Calculated properties

When Cs on the Rb site in tetragonal RbNaMg2P2 (P4mm) (substituted fraction x = 1/8) is calculated with SOGGA (remark: doubtful: it includes the strain energy of another functional's geometry), the substitution energy is 0.05 eV. We ran GGA-PBEsol on a (10-10)-oriented rhombohedral Pd2NiAu surface (R-3m) (slab thickness = 4.8 Å) and found that its vacuum work function is 5.24 eV.